SevenNet-l3i5 (machine-learned potential) gives Cu4GeSiO8 in P3m1 a formation energy from the elements of -1.09 eV atom⁻¹.
GGA-PBEsol predicts that NaAu₇O₄ in C2/m, no. 12 has a formation energy from the elements of -0.10 eV atom⁻¹.
PET-MAD-S 1.6 (machine-learned potential) gives Ta₄GeC₃ in P4̄3m, no. 215 a formation energy from the elements of 0.06 eV atom⁻¹.
GGA-PBEsol predicts that LuNi₂B₂Ge in I4/mmm, no. 139 has a formation energy from the elements of -0.15 eV atom⁻¹.
rev-vdW-DF2 gives Ni₂AsCl in P4mm, no. 99 a formation energy from the elements of -0.15 eV atom⁻¹.
LDA gives CuAu-type NiPt a formation energy from the elements of -0.08 eV atom⁻¹. Experimentally, Pt0.5Ni0.5 (alloy, Fm-3m) has a formation enthalpy of -9.264 kJ/mol (298 K, solid solution, from solid Pt and Ni).
PBE+U predicts that RbCr₈O₁₆ in P1̄, no. 2 has a formation energy from the elements of -2.10 eV atom⁻¹.
GGA-PBE predicts that CoPtGeSi in Pmm2, no. 25 has a formation energy from the elements of -0.30 eV atom⁻¹.